{"formula": "Al₃GaIn₂N₆", "sg": "Cm", "xc": "GGA-PBEsol", "remark": "doubtful: it includes the strain energy of another functional's geometry", "heat of formation [eV per atom]": -0.8}
{"formula": "Ga₄PAs₂Sb", "sg": "Amm2", "xc": "vdW-DF-cx", "remark": "doubtful: it includes the strain energy of another functional's geometry", "heat of formation [eV per atom]": -0.2}
{"formula": "Zn₃Pd₂", "sg": "P4/mmm", "case": "in the unit cell of Pd₂Cu₃", "xc": "LDA", "avg. NN distance r_NN [Å]": 2.515, "d_avg (Zn site to first-shell neighbours) [Å]": 2.564}
{"formula": "Pb₆SSe₂Te₃", "sg": "C2/m", "case": "+3.6% (001) biaxial strain, out-of-plane dimension fixed", "xc": "LDA", "theoretical direct band gap [eV]": 0.526}
{"formula": "Fe₃Mo₅Zr₄", "sg": "C2/m", "case": "under uniaxial strain of +2% in the [010] direction", "xc": "GGA-PBE", "longest center-to-vertex distance in the Fe coordination polyhedron [Å]": 2.661, "average transverse strain [%]": -0.704}
{"formula": "Hf₂GeSiO₈", "sg": "Pm", "xc": "SCAN", "hole conductivity effective mass (directional harmonic mean) [m0]": 1.786}
{"formula": "NaI", "sg": "Fm3̄m", "case": "-4.5% strain along [111], no Poisson relaxation", "experiment": "unstrained NaI (Fm-3m): band gap = 5.8 eV", "xc": "r²SCAN", "theoretical bandgap energy [eV]": 4.4}
{"formula": "ZnLiPO₄", "sg": "Pnma", "xc": "SevenNet-0 (machine-learned potential)", "G_VRH [GPa]": 34.31, "aggregate Young's modulus Y (VRH) [GPa]": 91.72, "Hill-averaged Poisson ratio": 0.337, "longitudinal acoustic velocity (polycrystalline average) [km s⁻¹]": 6.083, "polycrystalline shear wave velocity [km s⁻¹]": 3.017, "elastic-constant Debye temperature T_D [K]": 459.9}
{"formula": "NbWS4", "sg": "Cm", "xc": "GFN1-xTB (tight binding)", "remark": "without LO-TO splitting", "maximum zone-center phonon frequency (no LO-TO splitting) [cm⁻¹]": 401}
{"formula": "CsCl-type PdLi", "xc": "GGA-PBEsol", "remark": "doubtful; without LO-TO splitting", "maximum zone-center phonon frequency (no LO-TO splitting) [cm⁻¹]": 396}
{"formula": "WHfCSi", "sg": "R3m", "case": "+1.6% biaxial strain parallel to (0001)", "xc": "r²SCAN", "unit cell dimension a [Å]": 3.296, "unit-cell parameter c [Å]": 18.44, "density [g/cm^3]": 11.56, "avg. NN distance r_NN [Å]": 2.303, "minimum first-shell distance around W [Å]": 2.179, "longest center-to-vertex distance in the W coordination polyhedron [Å]": 2.179}
{"formula": "fluorite-type SiO2", "sg": "Fm-3m", "xc": "LAK", "remark": "doubtful: it includes the strain energy of another functional's geometry", "relative energy vs. the P213 polymorph [meV/atom]": 1458}
{"formula": "Mo₃ZrN₄", "sg": "Cmmm", "xc": "PET-OMat-S (machine-learned potential)", "volume [Å^3/atom]": 11}
{"formula": "ordered W₀.₇₅Mo₀.₂₅Si₂", "sg": "C2/m", "xc": "LDA", "remark": "doubtful: it includes the strain energy of another functional's geometry", "heat of formation [eV per atom]": -0.5}
{"formula": "PdPtFeMn", "sg": "Cmmm", "case": "in the unit cell of MnFePtNi", "xc": "AM05", "total magnetic moment per atom [μB per atom]": 1.4}
{"formula": "TaInAg₂O₅", "sg": "P4mm", "xc": "GGA-PBE", "density [g/cm^3]": 7.280, "avg. NN distance r_NN [Å]": 2.112, "unit cell dimension a [Å]": 4.002, "unit-cell parameter c [Å]": 8.426, "avg. NN distance at the Ta site (5 neighbors) [Å]": 1.989}
{"formula": "GaAlIn₂O₆", "sg": "R3", "case": "under 6 GPa pressure", "xc": "WC", "theoretical direct band gap [eV]": 2.305}
{"formula": "Si₂GeO₆", "sg": "C222", "case": "under 10 GPa pressure", "xc": "GGA-PBE", "effective mass of electrons [m0]": 0.56}
{"formula": "GeNBr", "case": "2D sheet", "xc": "HSE06@PBE", "theoretical direct band gap [eV]": 2.506}
{"formula": "TiTa₂Si₆", "sg": "C222", "case": "under uniaxial strain of -3% in the [010] direction", "xc": "GGA-PBEsol", "electronic density of states near the Fermi level (within about 0.2 eV) [states/eV per atom]": 0.227, "strain energy [meV/atom]": 15.96, "uniaxial stress (tension positive) [GPa]": -12.34}
{"formula": "rock-salt InN", "sg": "Fm-3m", "case": "at 10 GPa", "experiment": "InN (P63mc) at ambient pressure: band gap = 0.7 eV (300 K, direct)", "xc": "optB88-vdW", "remark": "doubtful: the gap is so narrow that the bands may be crossed or inverted", "theoretical bandgap energy [eV]": 0.0}
{"formula": "Pt2PdNiSi4", "sg": "Pm", "xc": "GGA-PBEsol", "electronic density of states near the Fermi level (within about 0.2 eV) [states/eV per atom]": 0.300}
{"formula": "AlInO₃", "sg": "Pm3̄m", "xc": "SevenNet-l3i5 (machine-learned potential)", "volume [Å^3/atom]": 10}
{"formula": "NaBiO2", "sg": "P4mm", "xc": "SevenNet-l3i5 (machine-learned potential)", "remark": "doubtful: it relaxed to a cell whose proportions differ from the given one's by over 8%", "heat of formation [eV per atom]": -1.2}